The (11-20) surface of rhombohedral TiTaC2 (R-3m) (d_slab = 9.3 Å) was studied in PBEsol, where its DOS within ~0.2 eV of E_F equals 0.378 states/eV per atom.
Within PBE+D3, trigonal Ge3Si2C (P3m1) is found to have a DOS within ~0.2 eV of E_F of 0.077 states/eV per atom.
The (100) surface of tetragonal Zr4CoAu (I422) (d_slab = 13.3 Å) was studied in RPBE, where its DOS within ~0.2 eV of E_F equals 1.301 states/eV per atom.
Within RPBE, the (100) surface of tetragonal Ga2Ta3 (P4/mbm) (d_slab = 6.8 Å) is found to have a DOS within ~0.2 eV of E_F of 0.759 states/eV per atom.